According to HSE06 on r2SCAN geometries, a Ga atom (neighbours O at 1.82, 1.86 and 1.94 Å; nearest metal Zn at 2.83 Å; 1.87 Å from the defect) with the most spin in its sphere at an O vacancy (charge +1; the missing O was bonded to 1 Ga and 2 Zn; nearest metals Ga at 1.9 Å, Zn at 2.3 Å, Zn at 2.3 Å, Zn at 3.1 Å and In at 3.7 Å) in low-density non-crystalline InGaZnO₄ (mass density 5.24 g/cm³) (remark: a learned potential made the glass; this form is never the stable one in HSE06) has a Ns↑ − Ns↓ in the atom's PAW sphere of 0.148 electrons, a spin-up minus spin-down p occupancy of the atom's PAW sphere of 0.119 electrons and an atomic d spin population ρd within the PAW radius of 0.006 electrons.